DFT results

Task: estimate the HSE06 on r2SCAN geometries result for an O atom (bonded to 1 In, 1 Ga and 2 Zn; 3.50 Å from the defect) at an O vacancy holding one H (charge -1; as H on metal; the missing O was bonded to 1 Ga and 3 Zn; nearest metals Zn at 1.8 Å, Zn at 1.9 Å, Zn at 2.0 Å, Ga at 3.0 Å and In at 3.3 Å) in amorphous form of InGaZnO4 (remark: such values missed their lab check; a learned potential made the glass; it may ionize in a larger cell; metals trap two of the electrons, and in HSE06 such forms are almost never as stable as charge +1).
Answer: C_Q (e²qQ/h) of ¹⁷O -2.38 MHz